First-principles data

Compound, Space group, Case, Theory, Remark, Work function [eV]
Ru5Ni2, R-3m, "(10-11) slab, 11.4 Å thick film", r2SCAN+SOC, -, 4.7
Sc4OsCl4, C2/c, "(001) slab, 12.1 Å thick film", PBEsol, -, 3.4
Sr2Rh, Fm-3m, "(111) surface, 8.3 Å film", SCAN+rVV10, -, 2.4
UPS, P4/nmm, "(100) slab, 14.8 Å thick film", r2SCAN, -, 3.8
Sc2O, P-3m1, "(11-20) slab, 8.0 Å thick film", r2SCAN, -, 3.2
V3W, Fm-3m, "(110) slab, 4.3 Å thick film", r2SCAN, -, 4.7
TaMnGe, P-62m, "(10-10) slab, 5.6 Å thick film", PBEsol, -, 4.4
Hf3Ti3Ge2Si, P-62m, "(10-10) surface, 6.0 Å film", vdW-DF3-opt2, -, 4.1
Nb4NiP, P4/mcc, "(101) slab, 5.8 Å thick film", r2SCAN, -, 4.0
MnAu8Cu2, -, "(110)-oriented film, thickness ≈ 8 Å, indices referred to the ordered cell, Hg substituted for the outermost Au", r2SCAN, -, 4.7
ordered ScSbSe1.5Te1.5, -, "Pb_Sb (3-fold site) in a sheet, with 25% lead", PBEsol, doubtful, 5.0
SrPtAs, -, "(11-20)-oriented film, thickness ≈ 11 Å, indices referred to the ordered cell, Ba substituted for the outermost Sr", LDA, -, 3.5
MgSc6Ir5, Immm, "(001) slab, 13.7 Å thick film", HSE06, -, 3.7
NbPtS2Se2, Pm, "atomically thin sheet, 1L", optB88-vdW, doubtful, 5.1
Pd2AuAg2In2, C2/m, "(110) slab, 11.3 Å thick film", r2SCAN+D3(BJ)-ATM, -, 4.1
Zr4PtCu, -, "(100) film, about 10 Å thick, with Ti for the outermost Zr", PBEsol, -, 3.7
CaGa4, I4/mmm, "(100) slab, 13.0 Å thick film", LDA, -, 4.1
La2ZnSi, P21/m, "(010) surface, 6.2 Å film", r2SCAN, -, 2.8
Ti5MnPt6, Immm, "(001) slab, 17.6 Å thick film", PBEsol, -, 4.5
Ca2Ir2Ni, Immm, "(100) slab, 4.3 Å thick film", v2-sregTM, -, 3.2
Ru3PtGa4, R-3m, "(10-10) surface, 6.1 Å film", vdW-DF2, -, 4.6
Y3RhPd2InSn2, Amm2, "(110) slab, 5.3 Å thick film", PBEsol, -, 3.6
Ca2Ir2Al3, C2/m, "(100) surface, 9.4 Å film", PBEsol, -, 3.5
PdAuBi6, R-3, "(11-20) slab, 7.0 Å thick film", PBEsol, -, 4.1